First-principles data

The reaction La-O-H* + Hf(NMe2)4 → La-O-Hf(NMe2)3* + HNMe2 (next cycle's ligand exchange; following O-H* + LaCp3 → O-La(C5H5)2* + CpH and then O-La(C5H5)2* + H2O → O-La(C5H5)(OH)* + CpH and then O-La(C5H5)(OH)* + H2O → O-La(OH)2* + CpH; the grafted La is bonded to two O and two OH of the surface) on OH-terminated α-cristobalite SiO2(101), 4.9 single SiOH/nm² (in-plane supercell area 1.63 nm²) was studied in ωB97M-V//r2SCAN+rVV10 (remark: r2SCAN+rVV10 missed its lab check on barriers; a barrierless path may exist; a lower path may exist; other bonds change too), where its energy barrier measured from the adsorbed state equals 0.88 eV.
Within rev-vdW-DF2//r2SCAN+rVV10, the reaction Si-H* + Hf(MeCp)2Me(OMe) → Si-Me* + HfH(MeCp)2(OMe) (Hf(MeCp)2Me(OMe) = methoxo(methyl)bis(methylcyclopentadienyl)hafnium) on Si(100)-(2×1), with one H on each dimer atom (1.18 nm² cell) (remark: r2SCAN+rVV10 missed its lab check on barriers) is found to have a reaction barrier from the adsorbed state of 1.38 eV and an E_TS − E(separated reactants) of 0.73 eV.